First-principles data

amorphous HfO₂ with 6.7 OH per 100 Å² of surface, inhibitor layer of butanoic acid (bound by nPrCOOH + OH* → C4H7O2* + H2O), 1.19 nm² supercell; rev-vdW-DF2//r2SCAN+rVV10 (remark: r2SCAN+rVV10 missed its lab check on layers' densities and losses; one patch of a glass that a learned potential made); reaction energy per added molecule from 0 to 0.8 per nm²: -0.48 eV; reaction energy per added molecule from 0.8 to 1.7 per nm²: -0.62 eV; reaction energy per added molecule from 1.7 to 2.5 per nm²: -0.92 eV; reaction energy per added molecule from 2.5 to 3.3 per nm²: -1.00 eV; reaction energy per added molecule from 3.3 to 4.2 per nm²: -0.18 eV; reaction energy per added molecule from 4.2 to 5 per nm²: -0.15 eV